Calculated properties

Task: estimate the optB86b-vdW result for CsCl-type ThBi.
Answer: C44 35.82 GPa, Poisson's ratio from the Hill-averaged bulk and shear moduli 0.330, longitudinal sound speed in the polycrystalline material 3.138 km/s, aggregate shear-wave velocity V$_S$ 1.580 km/s and θ$_D$ from elastic constants 169.8 K

Task: estimate the SevenNet-0 (machine-learned potential) result for Ba$_6$InBiSb [P-6, #174].
Answer: C44 9.67 GPa, Poisson's ratio from the Hill-averaged bulk and shear moduli 0.339, longitudinal sound speed in the polycrystalline material 2.372 km/s, aggregate shear-wave velocity V$_S$ 1.170 km/s and θ$_D$ from elastic constants 109.9 K

Task: estimate the PBEsol result for AlYCu$_2$ [Fm-3m, #225].
Answer: C44 25.83 GPa, Poisson's ratio from the Hill-averaged bulk and shear moduli 0.368, longitudinal sound speed in the polycrystalline material 4.785 km/s, aggregate shear-wave velocity V$_S$ 2.185 km/s and θ$_D$ from elastic constants 289.6 K

Q: What does MACE-MPA-0 (machine-learned potential) give for VCu3 [P63/mmc] (on the lattice of VPd3)?
A: The C44 is 28.71 GPa, the Poisson's ratio from the Hill-averaged bulk and shear moduli is 0.244, the longitudinal sound speed in the polycrystalline material is 3.727 km/s, the aggregate shear-wave velocity V$_S$ is 2.168 km/s and the θ$_D$ from elastic constants is 291.4 K.

Task: estimate the MACE-MPA-0 (machine-learned potential) result for Mn$_2$Fe$_3$Al$_4$ [P-3m1, #164].
Answer: C44 60.02 GPa, Poisson's ratio from the Hill-averaged bulk and shear moduli 0.276, longitudinal sound speed in the polycrystalline material 6.176 km/s, aggregate shear-wave velocity V$_S$ 3.435 km/s and θ$_D$ from elastic constants 493.2 K

Q: What does MACE-MPA-0 (machine-learned potential) give for MnFe$_4$Co$_2$Ni [I4/mmm, #139]?
A: The C44 is 136.3 GPa, the Poisson's ratio from the Hill-averaged bulk and shear moduli is 0.318, the longitudinal sound speed in the polycrystalline material is 5.634 km/s, the aggregate shear-wave velocity V$_S$ is 2.909 km/s and the θ$_D$ from elastic constants is 429.5 K.

Q: What does MACE-MPA-0 (machine-learned potential) give for Ca2CdO3 [P-3m1]?
A: The C44 is 49.01 GPa, the Poisson's ratio from the Hill-averaged bulk and shear moduli is 0.281, the longitudinal sound speed in the polycrystalline material is 6.202 km/s, the aggregate shear-wave velocity V$_S$ is 3.425 km/s and the θ$_D$ from elastic constants is 472.5 K.

Q: What does MACE-MPA-0 (machine-learned potential) give for NaBi$_2$TaO$_6$ [R3, #146] (ordering with R3 symmetry, 50% of pairs unlike)?
A: The C44 is 31.14 GPa, the ω$_{max}$(Γ) of the simulation cell is 774.8 1/cm, the energy measured from that of the R3 ordering with an unlike-pair fraction of 100% is 31.85 meV/atom, the Poisson's ratio from the Hill-averaged bulk and shear moduli is 0.314, the longitudinal sound speed in the polycrystalline material is 3.956 km/s and the aggregate shear-wave velocity V$_S$ is 2.059 km/s.

Q: What does PET-OMat-S (machine-learned potential) give for Co2WSi3 [P-4m2]?
A: The C44 is 82.98 GPa, the Poisson's ratio from the Hill-averaged bulk and shear moduli is 0.315, the longitudinal sound speed in the polycrystalline material is 6.304 km/s, the aggregate shear-wave velocity V$_S$ is 3.275 km/s and the θ$_D$ from elastic constants is 456.4 K.

Task: estimate the MACE-MPA-0 (machine-learned potential) result for CaMg$_2$Hf$_9$O$_3$ [P-3m1, #164].
Answer: C44 54.49 GPa, Poisson's ratio from the Hill-averaged bulk and shear moduli 0.280, longitudinal sound speed in the polycrystalline material 4.269 km/s, aggregate shear-wave velocity V$_S$ 2.359 km/s and θ$_D$ from elastic constants 297.3 K

Task: estimate the MACE-MPA-0 (machine-learned potential) result for Sc$_2$InGaO$_6$ [R3, #146].
Answer: C44 70.77 GPa, Poisson's ratio from the Hill-averaged bulk and shear moduli 0.309, longitudinal sound speed in the polycrystalline material 7.109 km/s, aggregate shear-wave velocity V$_S$ 3.734 km/s and θ$_D$ from elastic constants 545.9 K

Q: What does MACE-MPA-0 (machine-learned potential) give for Sn$_2$Ge$_5$Se$_7$ [R-3m, #166]?
A: The C44 is 46.27 GPa, the Poisson's ratio from the Hill-averaged bulk and shear moduli is 0.292, the longitudinal sound speed in the polycrystalline material is 4.080 km/s, the aggregate shear-wave velocity V$_S$ is 2.212 km/s and the θ$_D$ from elastic constants is 254.8 K.

Q: What does MACE-MPA-0 (machine-learned potential) give for Y$_4$Ti$_3$O$_{12}$ [R-3, #148]?
A: The C44 is 89.22 GPa, the Poisson's ratio from the Hill-averaged bulk and shear moduli is 0.301, the longitudinal sound speed in the polycrystalline material is 7.368 km/s, the aggregate shear-wave velocity V$_S$ is 3.932 km/s and the θ$_D$ from elastic constants is 577.0 K.

Q: What does PBEsol give for MgHgPb$_2$As$_4$ [I-4, #82]?
A: The C44 is 24.11 GPa, the Poisson's ratio from the Hill-averaged bulk and shear moduli is 0.337, the longitudinal sound speed in the polycrystalline material is 3.265 km/s, the aggregate shear-wave velocity V$_S$ is 1.621 km/s and the θ$_D$ from elastic constants is 175.5 K.

Task: estimate the SevenNet-l3i5 (machine-learned potential) result for TiCrC [R3m, #160].
Answer: C44 44.87 GPa, Poisson's ratio from the Hill-averaged bulk and shear moduli 0.347, longitudinal sound speed in the polycrystalline material 6.404 km/s, aggregate shear-wave velocity V$_S$ 3.102 km/s and θ$_D$ from elastic constants 460.6 K

Q: What does Stillinger-Weber (force field) give for CdZn$_3$S$_4$ [P-4m2, #115]?
A: The C44 is 26.03 GPa, the Poisson's ratio from the Hill-averaged bulk and shear moduli is 0.337, the longitudinal sound speed in the polycrystalline material is 5.095 km/s, the aggregate shear-wave velocity V$_S$ is 2.526 km/s and the θ$_D$ from elastic constants is 306.2 K.

Q: What does SevenNet-l3i5 (machine-learned potential) give for V$_4$MoSi$_3$ [I4/mcm, #140]?
A: The C44 is 49.35 GPa, the Poisson's ratio from the Hill-averaged bulk and shear moduli is 0.355, the longitudinal sound speed in the polycrystalline material is 6.954 km/s, the aggregate shear-wave velocity V$_S$ is 3.295 km/s and the θ$_D$ from elastic constants is 463.9 K.

Q: What does EAM (force field) give for Co3Ag4Cu5 [P3m1]?
A: The C44 is 31.81 GPa, the Poisson's ratio from the Hill-averaged bulk and shear moduli is 0.371, the longitudinal sound speed in the polycrystalline material is 4.298 km/s, the aggregate shear-wave velocity V$_S$ is 1.943 km/s and the θ$_D$ from elastic constants is 272.4 K.

Task: estimate the PET-MAD-S 1.6+D3(BJ) (machine-learned potential) result for MgZn$_3$SeTe$_3$ [R3m, #160].
Answer: C44 17.64 GPa, Poisson's ratio from the Hill-averaged bulk and shear moduli 0.310, longitudinal sound speed in the polycrystalline material 3.894 km/s, aggregate shear-wave velocity V$_S$ 2.041 km/s and θ$_D$ from elastic constants 225.1 K

Q: What does CHGNet 0.3.0 (machine-learned potential) give for La$_2$CrAlO$_6$ [P4/mmm, #123] (same cell size and shape as Ac$_2$CrAlO$_6$)?
A: The C44 is 71.23 GPa, the Poisson's ratio from the Hill-averaged bulk and shear moduli is 0.304, the longitudinal sound speed in the polycrystalline material is 6.266 km/s, the aggregate shear-wave velocity V$_S$ is 3.323 km/s and the θ$_D$ from elastic constants is 480.2 K.

Q: What does PET-OMAD-S (machine-learned potential) give for Mg$_2$CdHgSe$_4$ [I-42m, #121]?
A: The C44 is 19.64 GPa, the Poisson's ratio from the Hill-averaged bulk and shear moduli is 0.374, the longitudinal sound speed in the polycrystalline material is 3.563 km/s, the aggregate shear-wave velocity V$_S$ is 1.596 km/s and the θ$_D$ from elastic constants is 178.1 K.

Q: What does PET-OMAD-S (machine-learned potential) give for Pb$_3$CdS$_3$Se [R3m, #160]?
A: The C44 is 35.80 GPa, the Poisson's ratio from the Hill-averaged bulk and shear moduli is 0.314, the longitudinal sound speed in the polycrystalline material is 3.425 km/s, the aggregate shear-wave velocity V$_S$ is 1.783 km/s and the θ$_D$ from elastic constants is 203.9 K.

Q: What does MACE-MPA-0 (machine-learned potential) give for Mg$_5$Sc$_3$ [I4/mmm, #139]?
A: The C44 is 45.58 GPa, the Poisson's ratio from the Hill-averaged bulk and shear moduli is 0.270, the longitudinal sound speed in the polycrystalline material is 5.961 km/s, the aggregate shear-wave velocity V$_S$ is 3.346 km/s and the θ$_D$ from elastic constants is 390.4 K.

Task: estimate the PBEsol result for RuAuCd$_2$In$_2$ [P4/mmm, #123].
Answer: C44 19.73 GPa, Poisson's ratio from the Hill-averaged bulk and shear moduli 0.391, longitudinal sound speed in the polycrystalline material 3.446 km/s, aggregate shear-wave velocity V$_S$ 1.460 km/s and θ$_D$ from elastic constants 176.0 K